DFT results

Compound; Space group; System; Method; Remark; Result
tetragonal perovskite barium metatitanate; -; Y at the Ti position; HSE; "the perfect host is probably unstable at 0 K; not checked against measurements"; max. stable charge state q 1 e
luzonite Ga₀.₇₅Al₀.₂₅As; -; Pt interstitial, an ordered alloy; DD-RSH-CAM; "a lower state may be missing; this method missed its lab check"; "max. stable charge state q 1 e; minimum stable charge state 0.00 e"
ordered Ga₀.₂₅Al₀.₇₅P; No. 215; Cl interstitial, an ordered alloy; DD-RSH-CAM; "a lower state may be missing; this method missed its lab check"; "max. stable charge state q 1 e; minimum stable charge state -1 e"
ordered In₀.₂₅Al₀.₇₅P; No. 215; Ni at the Al position, an ordered alloy; DD-RSH-CAM; "a charge may not be stable; this method missed its lab check"; max. stable charge state q 1 e
LiNbO3-type lithium metatantalate; -; Ni at the Ta position; r2SCAN with HSE06 band edges; "a further charge may be stable; the carriers may be the host's own; a charge may not be stable; this method missed its lab check"; max. stable charge state q 3 e
ordered Ga₀.₅Al₀.₅Sb; No. 115; Na at the Ga position, an ordered alloy; r2SCAN+rVV10 with HSE06 band edges; a further charge may be stable; "max. stable charge state q 0.00 e; minimum stable charge state -2 e"
AlSb; F-43m; Bi on Al's site; r2SCAN+rVV10 with HSE06 band edges; a charge may not be stable; max. stable charge state q 2 e
ordered Ga₀.₇₅Al₀.₂₅P; No. 215; Fe at the Ga position, an ordered alloy; r2SCAN with HSE06 band edges; "a further charge may be stable; this method missed its lab check"; max. stable charge state q 0.00 e
Bi₃SbTe₆; No. 166; F interstitial, an ordered alloy; r2SCAN+rVV10 with HSE06 band edges; "a lower state may be missing; a charge may not be stable; a further charge may be stable; this method missed its lab check"; "max. stable charge state q 1 e; minimum stable charge state -1 e"
ordered Mg₀.₅Zn₀.₅Se; No. 115; Sc at the Zn position, an ordered alloy; DD-RSH-CAM; "a further charge may be stable; this method missed its lab check"; "max. stable charge state q 1 e; minimum stable charge state 0.00 e"
ordered Mg₀.₁₂₅Zn₀.₈₇₅Se; No. 216; N interstitial, an ordered alloy; DD-RSH-CAM; "a lower state may be missing; this method missed its lab check"; "max. stable charge state q 1 e; minimum stable charge state -1 e"
ordered Hf₀.₅Zr₀.₅O₂; No. 65; P at the O position, on the 4g site with 1 Hf + 2 Zr neighbours at a mean 2.10 Å; HSE; not checked against measurements; max. stable charge state q 7 e
Ti adatom on freestanding monolayer 2H-WS₂ under 2% biaxial tensile strain; -; -; HSE; -; "upper limit of the stable charge-state range 2 e; lowest stable charge state 0.00 e"
ordered Ga₀.₈₇₅Al₀.₁₂₅As; No. 216; Ta at the Al position, an ordered alloy; HSE; a charge may not be stable; max. stable charge state q 2 e
Y₃Al₅O₁₂ garnet; -; Li at the Al position, on the 24d site with 4 O neighbours at a mean 1.77 Å; HSE; a further charge may be stable; "max. stable charge state q 3 e; minimum stable charge state -2 e"
inverse spinel dizinc stannate; No. 91; In at the Sn position; r2SCAN with HSE06 band edges; this method missed its lab check; "max. stable charge state q 1 e; minimum stable charge state -1 e"
BiSbTe₃; No. 10; Cu at the Bi position, an ordered alloy; DD-RSH-CAM; "a further charge may be stable; this method missed its lab check"; "max. stable charge state q 0.00 e; minimum stable charge state -2 e"
zircon (ZrSiO₄); -; Cl interstitial; DD-RSH-CAM; "a lower state may be missing; a further charge may be stable; the carriers may be the host's own; a charge may not be stable; this method missed its lab check"; max. stable charge state q 5 e
rock-salt PbSe; Fm-3m; interstitial Mg; HSE; "a further charge may be stable; a lower state may be missing; this method missed its lab check"; "max. stable charge state q 2 e; minimum stable charge state 0.00 e"
Al2SbAs; P-4m2; Ba on Al's site, an ordered alloy; r2SCAN+rVV10 with HSE06 band edges; this method missed its lab check; "max. stable charge state q 1 e; minimum stable charge state -1 e"
rhombohedral Bi2Se3; R-3m; Sb on Se's site, on the 6c site with 3 Bi neighbours at a mean 2.85 Å; DD-RSH-CAM; "a further charge may be stable; a charge may not be stable; this method missed its lab check"; "max. stable charge state q 5 e; minimum stable charge state -1 e"
indium monoantimonide; -; Br at the Sb position; HSE; this method missed its lab check; "max. stable charge state q 2 e; minimum stable charge state 0.00 e"
tungstia; No. 14; As interstitial; r2SCAN with HSE06 band edges; "a lower state may be missing; a charge may not be stable; a further charge may be stable"; max. stable charge state q 5 e
rhombohedral Bi2Te3; R-3m; interstitial Ta; r2SCAN+rVV10 with HSE06 band edges; "a lower state may be missing; a charge may not be stable; a further charge may be stable; this method missed its lab check"; max. stable charge state q 5 e
ordered In₀.₅Al₀.₅P; No. 115; Ni at the Al position; HSE; this method missed its lab check; "max. stable charge state q 0.00 e; minimum stable charge state -2 e"
cubic BAs; F-43m; Ba on B's site; r2SCAN with HSE06 band edges; this method missed its lab check; "max. stable charge state q 1 e; minimum stable charge state -1 e"
β-Ga2O3; C2/m; Si on O's site, on the 4i site with 3 Ga neighbours at a mean 1.87 Å; HSE; -; max. stable charge state q 6 e
ordered GeSe₀.₇₅S₀.₂₅; No. 2; Pd interstitial, an ordered alloy; HSE; "a lower state may be missing; a further charge may be stable; a charge may not be stable; this method missed its lab check"; max. stable charge state q 2 e
4H-SiC; P63mc; interstitial P; HSE; "a lower state may be missing; the guest may have taken a host atom's site; a further charge may be stable; this method missed its lab check"; max. stable charge state q 5 e
cadmium(II) telluride; -; Cr at the Cd position; r2SCAN+rVV10 with HSE06 band edges; this method missed its lab check; "max. stable charge state q 1 e; minimum stable charge state -1 e"
rhombohedral lanthanum aluminium oxide; No. 167; Pd at the La position; HSE; -; "max. stable charge state q 1 e; minimum stable charge state -3 e"
orthorhombic Sb2Se3; Pnma; interstitial N; r2SCAN+rVV10 with HSE06 band edges; "a lower state may be missing; a further charge may be stable"; "max. stable charge state q 3 e; minimum stable charge state -3 e"